Calculated properties

We ran r2SCAN on Sc2ZrN3 (space group Immm) and found that its theoretical density is 5.34 g/cm^3, its energy above the lowest-energy combination of other phases is -1 meV per atom, its cohesive energy (E_coh) is 6.82 eV atom⁻¹ and its density of states at the Fermi level is 0.19 per eV per atom. We ran r2SCAN on NRuV2 (space group P63/mmc) and found that its volume per atom is 11 Å³/atom. We ran r2SCAN on NbPd12Sc3 (space group P4/mmm) and found that its compression modulus is 171 GPa. We ran r2SCAN on Ba2Pd7 (space group R-3m) and found that its compression modulus is 98 GPa.